Simulation summary

r²SCAN predicts that the (114) surface of HfZrAl5Si (space group Imm2) has a surface energy σ of 1.3 J/m^2.

r²SCAN gives Ga2MgGeN4 (space group R-3, #148) a computed minimum vertical gap between the valence and conduction bands of 2.44 eV.

r²SCAN gives Al2ZnGe (space group P4/mmm, #123) a net transport spin polarization along the majority-spin direction of 0.00 %, a minimum plasma frequency over all directions of 11.44 eV, a ħω_p (largest principal component) of 11.68 eV, a ρλ product of 5.9 10⁻¹⁶ Ω m², a resistivity × electron MFP, best axis of 5.8 10⁻¹⁶ Ω m² and a ρ × λ (worst-case axis) of 6.1 10⁻¹⁶ Ω m².

r2SCAN+rVV10 predicts that LiSbO2 (space group P21/c, #14) has an atomic volume of 15 Å3/atom.